First-principles data

According to PBEsol+DMFT, Pd3Ni13 (P-6m2) (at 10 GPa) has a maximum dynamically screened moment of a d shell in the paramagnetic state of 0.374 μB, a highest instantaneous on-site magnetic moment of the d electrons of 1.043 μB and a mass enhancement factor of 2.323. At the PET-OMAD-S (machine-learned potential) level, GaIn<sub>3</sub>Pt<sub>4</sub> (I4/mmm) (remark: doubtful: this method may have relaxed the cell to another structure than the given one) shows a modulus of rigidity (Hill average) of 14.74 GPa and a VRH Young's modulus of 42.85 GPa. At the BLYP level, Au<sub>2</sub>NiPd<sub>3</sub> (P4/mmm) (↑↓↑↓ spin stacking of (001) planes) shows an average DOS within approximately ±0.4 eV of the Fermi level of 0.911 states/eV per atom and a highest spin magnetic moment among all atomic sites of 0.829 μB. At the MACE-MPA-0 (machine-learned potential) level, N<sub>4</sub>Na<sub>2</sub>TiW (I-4) shows a bulk modulus of 53 GPa. According to LDA, Ag<sub>3</sub>Au<sub>2</sub> (P2/m) has a total-energy difference E − E_R-3m of -5.34 meV/atom. At the optB88-vdW level, AlAu (P2<sub>1</sub>/m) (ε_[001] = +1%, uniaxial) shows an average DOS within approximately ±0.2 eV of the Fermi level of 0.235 states/eV per atom. At the r²SCAN level, Ta2NbW5 (Amm2) shows an atomic volume of 16.5 Å3/atom. According to PBEsol0, HfGe3O8 (P-1) (P-1 order with 46% unlike pairs) has a calculated electronic band gap of 5.22 eV. According to r²SCAN, CdHg<sub>3</sub>MgSe<sub>5</sub> (Imm2) (at a pressure of 1.5 GPa) has an onset of the high-absorption region (α ≥ 10/μm) of 2.036 eV, an optical reflectivity at a wavelength of 589 nm of 27.14 %, a real part of the complex refractive index at 589 nm of 3.075, a real part of the complex refractive index at 193 nm of 2.001 and an Im(ñ) at 193 nm of 1.535. According to r²SCAN, Al<sub>3</sub>IrMo<sub>3</sub>Pt (P3) (ordered, space group P3, 58% unlike pairs) has an atomic volume of 15.1 Å3/atom. According to PET-OMAD-S (machine-learned potential), BaCaHg2As2 (P-3m1) (remark: without LO-TO splitting) has a top zone-centre optical mode of 165 cm⁻¹. At the GGA-PBEsol level, CdF<sub>6</sub>Rb<sub>2</sub>Zn (Fm-3m) shows a lowest optical-branch frequency at the BZ center (negative for an imaginary mode) of 58.33 cm⁻¹.